Task: estimate the PBEsol+D3 result for InGaN2 (space group P3m1) (at 9 GPa) (remark: without LO-TO splitting).
Answer: highest zone-center phonon frequency 708 cm-1